Si(100)-(2×1):F with one F per dimer Si atom, one impact of a neutral 50 eV Ar atom, incident at 75° from the normal, on a line that passes 1.24 Å from F 1.5 Å above the top and 0.74 Å from F 1.5 Å above the top, slab at 0 K, depths below the host's highest atom, negative above it / r²SCAN molecular dynamics (remark: one trajectory, not a mean) / rise in potential energy 0.8 fs into the simulation: -0.02 eV / rise in potential energy 5 fs into the simulation: 0.03 eV / rise in potential energy 9.2 fs into the simulation: 0.21 eV / rise in potential energy 13.4 fs into the simulation: 0.45 eV / rise in potential energy 17.6 fs into the simulation: 0.42 eV / rise in potential energy 21.8 fs into the simulation: 0.21 eV
clean (110) surface of molybdenum, one impact of a neutral 25 eV Ar atom, incident along the normal, aimed at a point 0.1 Å from the highest Mo atom, on a line that passes 0.10 Å from Mo at the top and 1.47 Å from Mo 2.1 Å below the top, slab at 0 K, depths below the host's highest atom, negative above it / r²SCAN molecular dynamics (remark: one trajectory, not a mean) / rise in potential energy 1.2 fs into the simulation: -0.03 eV / rise in potential energy 7.1 fs into the simulation: -0.03 eV / rise in potential energy 13 fs into the simulation: 0.09 eV / rise in potential energy 19 fs into the simulation: 1.20 eV / rise in potential energy 25.5 fs into the simulation: 12.72 eV / rise in potential energy 28.5 fs into the simulation: 18.77 eV
amorphous HfO2 with 6.7 OH per nm², then modified (added HF: 6.7 per nm²), recoil ejection of H2O from the surface, kick along the outward normal to the group H2O as a whole, which has no covalent bonds to the surface and whose H is outermost, 1.19 nm² cell at 0 K, one trajectory after a recoil of 1.017 eV / r²SCAN molecular dynamics (remark: may be off, as the trajectory didn't conserve energy well; a learned potential made the glass) / rise in potential energy 16.3 fs into the simulation: 0.19 eV / rise in potential energy 34.3 fs into the simulation: 0.43 eV / rise in potential energy 56.8 fs into the simulation: 0.60 eV / rise in potential energy 82.3 fs into the simulation: 0.71 eV / rise in potential energy 112.3 fs into the simulation: 0.81 eV
rearranged amorphous SiO2 with F, one impact of a neutral 25 eV Kr atom, incident along the normal, on a line that passes 0.56 Å from F 1.4 Å below the top and 0.92 Å from Si 2.3 Å below the top, slab at 0 K, depths below the host's highest atom, negative above it / r²SCAN molecular dynamics (remark: the total energy wasn't well conserved; one trajectory, not a mean; a learned potential made the glass) / rise in potential energy 78.2 fs into the simulation: 13.51 eV / rise in potential energy 144.3 fs into the simulation: 14.93 eV / rise in potential energy 257.7 fs into the simulation: 10.69 eV / rise in potential energy 350.1 fs into the simulation: 9.30 eV / rise in potential energy 410.1 fs into the simulation: 7.94 eV / rise in potential energy 452.1 fs into the simulation: 7.29 eV
reconstructed amorphous Al2O3 with OH, plus 5.4 HCl per nm², recoil ejection of AlCl3 from the surface, kick along the outward normal to the group AlCl3 as a whole, which has 1 Al-O bond to the surface and whose Al lies 1.57 Å below the highest atom, 1.11 nm² cell at 0 K, one trajectory after a recoil of 5.273 eV / r²SCAN molecular dynamics (remark: may be off, as the trajectory didn't conserve energy well; a learned potential made the glass) / rise in potential energy 19.3 fs into the simulation: 0.81 eV / rise in potential energy 41.8 fs into the simulation: 1.96 eV / rise in potential energy 73.3 fs into the simulation: 3.44 eV / rise in potential energy 158.8 fs into the simulation: 3.16 eV / rise in potential energy 337.3 fs into the simulation: 4.08 eV / rise in potential energy 464.8 fs into the simulation: 3.81 eV
Cl/Al(110) at a coverage of 13.3 atoms/nm², recoil ejection of AlCl from the surface, kick along the outward normal to the group fragment of 1 Al and 1 Cl as a whole with ligands that it shared with its neighbours, which has 6 Al-Al and 1 Cl-Al bonds to the surface and whose Al lies 5.69 Å below the highest atom, 0.90 nm² cell at 0 K, one trajectory after a recoil of 6.039 eV / r²SCAN molecular dynamics (remark: may be off, as the trajectory didn't conserve energy well) / rise in potential energy 13.57 fs into the simulation: 0.77 eV / rise in potential energy 27.28 fs into the simulation: 2.09 eV / rise in potential energy 44.15 fs into the simulation: 3.12 eV / rise in potential energy 63.77 fs into the simulation: 3.34 eV / rise in potential energy 97.7 fs into the simulation: 3.77 eV / rise in potential energy 140.55 fs into the simulation: 3.91 eV